* Hf2Sn2S5O3 (space group Cm): DFT-r2SCAN CBM effective mass 0.34 m_e
* InGaAlAs3 (space group P3m1), Hg_Ga center, 1 out of 4: DFT-PBEsol calculated gap between the highest occupied and lowest unoccupied levels 0.000 eV
* In3GaSe3S (space group P3m1), neutral Ga vacancy, 32-atom cell, from the pure elements: rVV10 ΔE_f 2.24 eV
* InAlSbBi(11-20) surface (space group R3m), film thickness 4.6 Å: SevenNet-0 (machine-learned potential) γ_surf 0.31 J m-2
* BiSbSeTe2 (space group C2/m): PET-OMat-S+D3(BJ) (machine-learned potential) arithmetic mean of the Voigt and Reuss shear moduli 17.86 GPa, Young's modulus (Voigt–Reuss–Hill average) 45.84 GPa
* β-Ge3N4 (space group P63/m), (0001) surface, 7.7 Å film: DFT-HSE06 calculated band gap 1.98 eV
* Cd3S2Se(010) surface (space group Imm2), film thickness 18.8 Å: DFT-PBEsol γ_surf 0.43 J m-2
* Ga3Al2PAs4 (space group R3m): SevenNet-l3i5 (machine-learned potential) min. optical phonon freq. at Γ (imag. as negative) 43.50 cm^-1
* MnFe2Co (space group P2/m): MACE-MPA-0 (machine-learned potential) incompressibility 157 GPa
* TaMoN2 (space group P-3m1), (10-10) surface, 9.9 Å film: DFT-PBE mean density of states in a window of roughly ±0.2 eV centred on E_F 0.386 states/eV per atom
* Mg2SSe(110) surface (space group P4/mmm), film thickness 5.3 Å: DFT-PBEsol ionization potential 5.74 eV
* 4H-Ge (space group P63/mmc), neutral Ge vacancy (site 1 of 2), 32-atom cell, from the pure elements: SevenNet-0 (machine-learned potential) ΔE_f 1.07 eV
* B2NP(11-20) surface (space group R3m), film thickness 8.7 Å: DFT-PBEsol ionization potential 4.87 eV
* RhNiAs (space group P4/nmm), V_Rh^{0} center, 24-atom supercell, elemental reference states: DFT-r2SCAN ΔE_f 0.90 eV
* CoCl2 (space group C2/m), V_Cl^{0} center, 36 atoms per supercell: rVV10 mean outward NN displacement Δr around the defect 0.230 Å, greatest distance moved by any host atom 0.258 Å
* corundum-type In2O3(0001) surface, film thickness 4.8 Å: DFT-PBE ionization potential 5.64 eV [experiment: In2O3 (Ia-3): ionisation energy 8.15 eV]
* MgNi2AgGe2(100) surface (space group Pmn2_1), film thickness 6.1 Å: DFT-PBE mean density of states in a window of roughly ±0.2 eV centred on E_F 0.543 states/eV per atom
* In2ScGaAl4O12 (space group P1): DFT (LDA) calculated band gap 3.05 eV
* BaCl2, (110) film, about 10 Å thick, with Pb for the outermost Ba: DFT-PBE calculated direct band gap 3.775 eV
* BaPbS2 (space group P2_1/c): PET-OMat-S (machine-learned potential) incompressibility 28 GPa
* rutile VO2 (space group P42/mnm): DFT-PBE mean density of states in a window of roughly ±0.4 eV centred on E_F 0.730 states/eV per atom
* Mg2CdZnO4 (space group C2/m): MACE-MPA-0 (machine-learned potential) arithmetic mean of the Voigt and Reuss shear moduli 65.91 GPa, Young's modulus (Voigt–Reuss–Hill average) 171.2 GPa, polycrystalline Poisson's ratio ν (Hill average) 0.299
* Li2TaNbO6 (space group R3): DFT-PBEsol (remark: doubtful: it includes the strain energy of another functional's geometry) heat of formation -2.68 eV/atom
* Fe2CoPt(001) surface (space group Cmcm), film thickness 6.1 Å: EAM (force field) γ_surf 2.28 J m-2